Task: estimate the hybrid DFT (HSE06) result for AgAlSeS (space group Cc).
Answer: calculated band gap 2.69 eV

Task: estimate the DFT (r2SCAN) result for NbCoAs (space group Pnma).
Answer: mass per unit volume 9.01 g/cc, decomposition energy (negative if stable) 32 meV per atom, cohesion energy 5.17 eV atom⁻¹ and density of states at the Fermi energy 0.40 per eV per atom

Task: estimate the r2SCAN+rVV10 result for BiSbTeSe2 (space group R3m).
Answer: mass per unit volume 6.83 g/cc, decomposition energy (negative if stable) -3 meV per atom and cohesion energy 2.97 eV atom⁻¹

Task: estimate the DFT (r2SCAN) result for NiTa3S6 (space group P6322).
Answer: formation enthalpy -1.15 eV atom⁻¹

Task: estimate the r2SCAN+rVV10 result for Na2Te (space group Fm-3m).
Answer: modulus of rigidity 12 GPa and E-modulus 31 GPa

Task: estimate the DFT (r2SCAN) result for chalcopyrite CuBSe2 (space group I-42d).
Answer: formation enthalpy -0.19 eV atom⁻¹

Task: estimate the hybrid DFT (HSE06) result for Na2Mg3F8 (space group R-3m).
Answer: calculated direct gap Eg^dir 9.20 eV

Task: estimate the r2SCAN+rVV10 result for P3N3Br3F3 (space group Cmc21).
Answer: modulus of rigidity 6 GPa and E-modulus 16 GPa

Task: estimate the DFT (r2SCAN) result for the (211) surface of KBaP (space group F-43m).
Answer: surface energy γ 0.52 J/m^2

Q: What does r2SCAN+rVV10 give for 2H-PbI2 (space group P-3m1)?
A: The net magnetic moment μ is 0.00 μ_B/atom.

Q: What does r2SCAN+rVV10 give for a NaCaCl3(10-14) slab (space group R-3)?
A: The surface energy γ is 0.33 J/m^2.

Q: What does DFT (r2SCAN) give for LiHfPd (space group P4/nmm)?
A: The incompressibility is 68 GPa.